Simulation summary

## cubic HfO2 in Fm-3m
LDA results
remark: doubtful: it includes the strain energy of another functional's geometry
formation energy: -4.0 eV/atom
measured: HfO2 (phase not stated): formation enthalpy -271.5 kcal/mol, or -3.924 eV/atom (298 K)

## Mo1 S4 Zr1 in P2/m
r²SCAN results
remark: doubtful: it includes the strain energy of another functional's geometry
formation energy: -1.2 eV/atom

## NaVO2 in C2/m
PBEsol results
formation energy: -2.1 eV/atom

## Ag2 Nb1 O6 Ta1 in R3
PBEsol results
formation energy: -2.0 eV/atom

## Co2 Li11 in I-43m
PBEsol results
remark: not the ground state
formation energy: 0.2 eV/atom

## CoPtNi in P3m1
SevenNet-0 (machine-learned potential) results
formation energy: 0.0 eV/atom

## Ge1 In2 O7 Si1 in Cm
r2SCAN+D3(BJ) results
remark: doubtful: it includes the strain energy of another functional's geometry
formation energy: -2.2 eV/atom

## Ti4CdSnC2 in P-6m2
PBE results
formation energy: -0.7 eV/atom

## Se1 Te7 W4 in P3m1
SevenNet-l3i5 (machine-learned potential) results
remark: doubtful: it includes the strain energy of another functional's geometry
formation energy: -0.1 eV/atom

## Al1 Ca3 Nb1 O7 in I4mm
SevenNet-l3i5 (machine-learned potential) results
formation energy: -2.9 eV/atom

## HgGa2As2 in Cmmm
PET-OMat-S (machine-learned potential) results
formation energy: 0.1 eV/atom

## Au3 Co3 Sn2 in R-3m
LDA results
remark: doubtful: it includes the strain energy of another functional's geometry
formation energy: 0.2 eV/atom

## ZnAl2O4 spinel in Fd-3m
PBE results
formation energy: -2.6 eV/atom
measured: formation enthalpy -493.6 kcal/mol (gahnite, 298 K)

## Ba2SnZrO6 in P4/mmm
SCAN results
remark: doubtful: it includes the strain energy of another functional's geometry
formation energy: -3.1 eV/atom

## Y4P2Te3 in P-43m
revPBE results
remark: doubtful: it includes the strain energy of another functional's geometry
formation energy: -0.8 eV/atom

## ScGe2TaO6 in Fm-3m
PBE results
formation energy: -2.0 eV/atom

## LaCuAl3 in I4mm
PBEsol results
formation energy: -0.5 eV/atom

## Li1 N1 O2 in Imm2
MACE-MPA-0+D3(BJ) (machine-learned potential) results
formation energy: -1.1 eV/atom
measured: Li1 N1 O2 (phase not stated): formation enthalpy -372.4 kJ/mol, or -0.9649 eV/atom (298 K)

## Co1 In1 Nb2 S2 in Pm
SCAN results
remark: doubtful: it includes the strain energy of another functional's geometry
formation energy: -0.5 eV/atom

## Fe2 O8 P2 Sr1 in R-3
PBE+U results
formation energy: -2.5 eV/atom

## SnGe7SSe7 in Pm
optB88-vdW results
remark: doubtful: it includes the strain energy of another functional's geometry
formation energy: -0.3 eV/atom

## K1 Mo2 O4 in Fd-3m
PBEsol results
remark: not the ground state
formation energy: -1.5 eV/atom

## Cd3 S3 Se1 Zn1 in P1, P1-type order, 46% pairs of dissimilar atoms
SevenNet-0+D3(BJ) (machine-learned potential) results
formation energy: -0.7 eV/atom

## CuGaSTe in Pm
PET-OMat-S (machine-learned potential) results
formation energy: -0.2 eV/atom

## Fe6 Se5 Te1 in R32
PBE results
formation energy: -0.2 eV/atom

## Ba2 O6 Pb1 Zr1 in P4/mmm
WC results
remark: doubtful: it includes the strain energy of another functional's geometry
formation energy: -2.6 eV/atom

## As2 Se3, 2D slab
SevenNet-l3i5 (machine-learned potential) results
formation energy: -0.1 eV/atom

## Ag1 F4 Sc1 in R-3m
PBE results
formation energy: -2.9 eV/atom

## Ga1 In1 N4 Sc2 in C2
WC results
remark: doubtful: it includes the strain energy of another functional's geometry
formation energy: -1.0 eV/atom

## O6 Pb1 Sc2 Zr1 in I-42m
MACE-MPA-0 (machine-learned potential) results
formation energy: -2.9 eV/atom

## Al1 In2 Sb3 in C2221
PBEsol results
formation energy: -0.1 eV/atom

## Cu3 In2 O6 Sc1 in C2/m
PBEsol results
formation energy: -1.6 eV/atom